Relaxed structures from a DFT study of the reaction AlHMe2 → AlMe2* + H* (dissociative adsorption) on bare Pt(111)

They can include metastable forms and reference structures, such as a clean host or a free molecule. Learned potentials proposed many of the starting structures, and made any amorphous part.

A slab (AlC2H7Pt64), relaxed in r2SCAN+rVV10 with the first 32 atoms held:
74
Lattice="11.1024 0 0 -5.5512 9.615 0 0 0 25" pbc="T T F"
Pt 0 1.603 6
Pt 2.776 1.603 6
Pt 5.551 1.603 6
Pt 8.327 1.603 6
Pt -1.388 4.006 6
Pt 1.388 4.006 6
Pt 4.163 4.006 6
Pt 6.939 4.006 6
Pt -2.776 6.41 6
Pt 0 6.41 6
Pt 2.776 6.41 6
Pt 5.551 6.41 6
Pt -4.163 8.814 6
Pt -1.388 8.814 6
Pt 1.388 8.814 6
Pt 4.163 8.814 6
Pt 1.388 0.801 8.266
Pt 4.163 0.801 8.266
Pt 6.939 0.801 8.266
Pt 9.715 0.801 8.266
Pt 0 3.205 8.266
Pt 2.776 3.205 8.266
Pt 5.551 3.205 8.266
Pt 8.327 3.205 8.266
Pt -1.388 5.609 8.266
Pt 1.388 5.609 8.266
Pt 4.163 5.609 8.266
Pt 6.939 5.609 8.266
Pt -2.776 8.012 8.266
Pt 0 8.012 8.266
Pt 2.776 8.012 8.266
Pt 5.551 8.012 8.266
Pt 5.551 0 10.496
Pt 1.392 2.401 10.497
Pt 9.71 2.401 10.497
Pt 0 4.804 10.487
Pt 2.817 4.791 10.55
Pt 8.286 4.791 10.549
Pt -1.394 7.194 10.502
Pt 1.394 7.194 10.502
Pt 4.168 7.189 10.503
Pt 6.935 7.189 10.502
Pt -2.77 9.607 10.493
Pt 2.769 9.607 10.493
Pt 5.551 9.602 10.501
Pt 4.171 2.421 10.555
Pt 6.932 2.421 10.555
Pt 5.551 4.765 10.653
Pt 2.762 1.547 12.763
Pt 5.551 1.534 12.791
Pt 8.339 1.547 12.764
Pt 0 1.587 12.777
Pt -1.362 4.001 12.762
Pt 1.361 4.001 12.762
Pt -2.759 6.414 12.795
Pt 0 6.396 12.792
Pt 2.76 6.414 12.795
Pt 5.552 6.497 12.802
Pt -4.153 8.812 12.783
Pt -1.383 8.786 12.79
Pt 1.383 8.786 12.79
Pt 4.153 8.812 12.784
Pt 4.101 3.942 13.078
Pt 7.001 3.942 13.08
Al 5.548 5.134 14.73
H 2.881 2.793 15.094
H 8.261 2.833 15.094
C 3.629 3.59 15.102
C 7.478 3.594 15.103
H 3.182 4.464 15.58
H 7.884 4.48 15.597
H 4.463 3.206 15.701
H 6.654 3.168 15.688
H 5.547 5.536 16.246

A slab (AlC2H7Pt64), relaxed in r2SCAN+rVV10 with the first 32 atoms held:
74
Lattice="11.1024 0 0 -5.5512 9.615 0 0 0 25" pbc="T T F"
Pt 0 1.603 6
Pt 2.776 1.603 6
Pt 5.551 1.603 6
Pt 8.327 1.603 6
Pt -1.388 4.006 6
Pt 1.388 4.006 6
Pt 4.163 4.006 6
Pt 6.939 4.006 6
Pt -2.776 6.41 6
Pt 0 6.41 6
Pt 2.776 6.41 6
Pt 5.551 6.41 6
Pt -4.163 8.814 6
Pt -1.388 8.814 6
Pt 1.388 8.814 6
Pt 4.163 8.814 6
Pt 1.388 0.801 8.266
Pt 4.163 0.801 8.266
Pt 6.939 0.801 8.266
Pt 9.715 0.801 8.266
Pt 0 3.205 8.266
Pt 2.776 3.205 8.266
Pt 5.551 3.205 8.266
Pt 8.327 3.205 8.266
Pt -1.388 5.609 8.266
Pt 1.388 5.609 8.266
Pt 4.163 5.609 8.266
Pt 6.939 5.609 8.266
Pt -2.776 8.012 8.266
Pt 0 8.012 8.266
Pt 2.776 8.012 8.266
Pt 5.551 8.012 8.266
Pt 5.545 0.007 10.5
Pt 1.391 2.405 10.5
Pt 4.171 2.434 10.55
Pt 6.933 2.407 10.51
Pt 9.709 2.405 10.503
Pt 0 4.809 10.498
Pt 8.307 4.805 10.511
Pt -1.399 7.207 10.504
Pt 1.387 7.207 10.498
Pt 4.167 7.207 10.529
Pt 6.925 7.198 10.53
Pt -2.784 9.61 10.503
Pt 2.781 9.607 10.511
Pt 5.55 9.606 10.521
Pt 2.803 4.799 10.551
Pt 5.526 4.806 10.601
Pt -0.003 1.626 12.779
Pt 2.779 1.589 12.77
Pt 5.558 1.575 12.794
Pt 8.325 1.591 12.791
Pt -1.377 4.006 12.79
Pt 1.365 4.017 12.772
Pt 7.001 3.954 12.84
Pt -2.746 6.399 12.8
Pt -0.01 6.415 12.795
Pt 2.727 6.423 12.785
Pt -4.124 8.846 12.827
Pt -1.389 8.809 12.792
Pt 1.371 8.811 12.791
Pt 4.115 8.848 12.838
Pt 5.538 6.437 12.883
Pt 4.126 3.985 13.091
H 5.549 8.051 13.732
Al 5.923 4.944 14.722
C 3.664 3.735 15.118
H 2.707 3.21 15.154
H 4.396 3.108 15.635
H 3.53 4.692 15.629
C 6.302 5.138 16.61
H 7.243 5.68 16.727
H 6.407 4.168 17.1
H 5.52 5.7 17.125

A slab (AlC2H7Pt64), relaxed in r2SCAN+rVV10 with the first 32 atoms held:
74
Lattice="11.1024 0 0 -5.5512 9.615 0 0 0 25" pbc="T T F"
Pt 0 1.603 6
Pt 2.776 1.603 6
Pt 5.551 1.603 6
Pt 8.327 1.603 6
Pt -1.388 4.006 6
Pt 1.388 4.006 6
Pt 4.163 4.006 6
Pt 6.939 4.006 6
Pt -2.776 6.41 6
Pt 0 6.41 6
Pt 2.776 6.41 6
Pt 5.551 6.41 6
Pt -4.163 8.814 6
Pt -1.388 8.814 6
Pt 1.388 8.814 6
Pt 4.163 8.814 6
Pt 1.388 0.801 8.266
Pt 4.163 0.801 8.266
Pt 6.939 0.801 8.266
Pt 9.715 0.801 8.266
Pt 0 3.205 8.266
Pt 2.776 3.205 8.266
Pt 5.551 3.205 8.266
Pt 8.327 3.205 8.266
Pt -1.388 5.609 8.266
Pt 1.388 5.609 8.266
Pt 4.163 5.609 8.266
Pt 6.939 5.609 8.266
Pt -2.776 8.012 8.266
Pt 0 8.012 8.266
Pt 2.776 8.012 8.266
Pt 5.551 8.012 8.266
Pt 5.557 0.008 10.5
Pt 1.392 2.406 10.503
Pt 4.169 2.409 10.509
Pt 9.71 2.405 10.501
Pt -0.001 4.809 10.498
Pt 2.795 4.807 10.511
Pt -1.388 7.206 10.498
Pt 1.397 7.209 10.504
Pt 4.177 7.199 10.53
Pt 6.935 7.207 10.529
Pt -2.783 9.607 10.511
Pt 2.783 9.611 10.504
Pt 5.551 9.607 10.521
Pt 6.932 2.433 10.551
Pt 5.577 4.806 10.601
Pt 8.3 4.798 10.552
Pt 0.001 1.627 12.78
Pt 2.775 1.592 12.791
Pt 5.541 1.575 12.794
Pt 8.323 1.59 12.772
Pt -1.366 4.016 12.774
Pt 1.376 4.007 12.789
Pt 4.1 3.957 12.839
Pt -2.728 6.42 12.786
Pt 0.008 6.415 12.795
Pt 2.745 6.403 12.799
Pt -4.116 8.847 12.838
Pt -1.375 8.811 12.79
Pt 1.386 8.811 12.791
Pt 4.125 8.847 12.828
Pt 5.562 6.438 12.883
Pt 6.974 3.986 13.092
H 5.567 8.055 13.735
Al 5.176 4.946 14.722
C 7.425 3.733 15.121
H 8.368 3.185 15.16
H 6.679 3.126 15.643
H 7.581 4.69 15.626
C 4.789 5.142 16.609
H 3.877 5.731 16.724
H 4.627 4.172 17.084
H 5.595 5.653 17.14

A slab (AlC2H7Pt64), relaxed in r2SCAN+rVV10 with the first 32 atoms held:
74
Lattice="11.1024 0 0 -5.5512 9.615 0 0 0 25" pbc="T T F"
Pt 0 1.603 6
Pt 2.776 1.603 6
Pt 5.551 1.603 6
Pt 8.327 1.603 6
Pt -1.388 4.006 6
Pt 1.388 4.006 6
Pt 4.163 4.006 6
Pt 6.939 4.006 6
Pt -2.776 6.41 6
Pt 0 6.41 6
Pt 2.776 6.41 6
Pt 5.551 6.41 6
Pt -4.163 8.814 6
Pt -1.388 8.814 6
Pt 1.388 8.814 6
Pt 4.163 8.814 6
Pt 1.388 0.801 8.266
Pt 4.163 0.801 8.266
Pt 6.939 0.801 8.266
Pt 9.715 0.801 8.266
Pt 0 3.205 8.266
Pt 2.776 3.205 8.266
Pt 5.551 3.205 8.266
Pt 8.327 3.205 8.266
Pt -1.388 5.609 8.266
Pt 1.388 5.609 8.266
Pt 4.163 5.609 8.266
Pt 6.939 5.609 8.266
Pt -2.776 8.012 8.266
Pt 0 8.012 8.266
Pt 2.776 8.012 8.266
Pt 5.551 8.012 8.266
Pt 5.545 0.008 10.5
Pt 1.392 2.405 10.501
Pt 6.933 2.408 10.509
Pt 9.71 2.406 10.503
Pt 0.001 4.809 10.498
Pt 8.308 4.807 10.511
Pt -1.397 7.209 10.504
Pt 1.388 7.206 10.498
Pt 4.167 7.208 10.529
Pt 6.926 7.2 10.529
Pt -2.784 9.612 10.505
Pt 2.782 9.607 10.51
Pt 5.552 9.607 10.521
Pt 4.17 2.434 10.552
Pt 2.802 4.798 10.552
Pt 5.526 4.806 10.6
Pt -0.001 1.627 12.781
Pt 2.779 1.591 12.775
Pt 5.559 1.575 12.795
Pt 8.327 1.592 12.79
Pt -1.376 4.007 12.79
Pt 1.365 4.016 12.774
Pt 7.003 3.956 12.836
Pt -2.745 6.403 12.799
Pt -0.009 6.415 12.795
Pt 2.728 6.42 12.785
Pt -4.124 8.848 12.829
Pt -1.387 8.811 12.793
Pt 1.374 8.811 12.79
Pt 4.116 8.848 12.837
Pt 5.54 6.437 12.883
Pt 4.128 3.988 13.092
H 5.541 8.053 13.734
Al 5.932 4.945 14.722
C 3.668 3.754 15.121
H 2.677 3.3 15.162
H 4.364 3.074 15.62
H 3.603 4.712 15.647
C 6.315 5.139 16.609
H 7.325 5.535 16.729
H 6.258 4.184 17.136
H 5.619 5.834 17.085

A slab (AlC2H7Pt64), relaxed in r2SCAN+rVV10 with the first 32 atoms held:
74
Lattice="11.1024 0 0 -5.5512 9.615 0 0 0 25" pbc="T T F"
Pt 0 1.602 6
Pt 2.776 1.602 6
Pt 5.551 1.602 6
Pt 8.327 1.602 6
Pt -1.388 4.006 6
Pt 1.388 4.006 6
Pt 4.163 4.006 6
Pt 6.939 4.006 6
Pt -2.776 6.41 6
Pt 0 6.41 6
Pt 2.776 6.41 6
Pt 5.551 6.41 6
Pt -4.163 8.814 6
Pt -1.388 8.814 6
Pt 1.388 8.814 6
Pt 4.163 8.814 6
Pt 1.388 0.801 8.266
Pt 4.163 0.801 8.266
Pt 6.939 0.801 8.266
Pt 9.715 0.801 8.266
Pt 0 3.205 8.266
Pt 2.776 3.205 8.266
Pt 5.551 3.205 8.266
Pt 8.327 3.205 8.266
Pt -1.388 5.609 8.266
Pt 1.388 5.609 8.266
Pt 4.163 5.609 8.266
Pt 6.939 5.609 8.266
Pt -2.776 8.012 8.266
Pt 0 8.012 8.266
Pt 2.776 8.012 8.266
Pt 5.551 8.012 8.266
Pt 5.55 0.009 10.504
Pt 8.324 0.01 10.504
Pt -1.398 2.421 10.511
Pt 1.384 2.407 10.502
Pt 4.171 2.408 10.521
Pt 6.943 2.421 10.529
Pt -0.007 4.81 10.509
Pt 2.785 4.806 10.51
Pt 5.556 4.806 10.528
Pt -1.41 7.19 10.55
Pt 1.378 7.213 10.499
Pt 4.168 7.213 10.498
Pt -2.775 9.611 10.5
Pt 5.55 9.613 10.497
Pt -2.787 4.83 10.601
Pt -4.142 7.192 10.551
Pt 0.004 1.592 12.788
Pt 2.754 1.592 12.779
Pt 5.541 1.551 12.828
Pt 8.348 1.58 12.8
Pt -1.313 3.976 12.838
Pt 1.396 4.011 12.79
Pt 4.111 4.03 12.835
Pt 0.026 6.416 12.793
Pt 2.77 6.423 12.789
Pt 5.518 6.444 12.785
Pt -4.183 8.827 12.772
Pt -1.377 8.816 12.77
Pt 1.39 8.814 12.791
Pt 4.155 8.818 12.793
Pt 6.909 4.001 12.883
Pt -2.777 6.449 13.092
H 5.515 3.189 13.734
Al 8.396 4.405 14.722
C -2.79 6.975 15.119
H -2.82 8.065 15.156
H -3.683 6.606 15.63
H -1.878 6.657 15.633
C 8.418 3.989 16.612
H 8.431 2.904 16.736
H -1.798 4.396 17.103
H 7.534 4.379 17.122
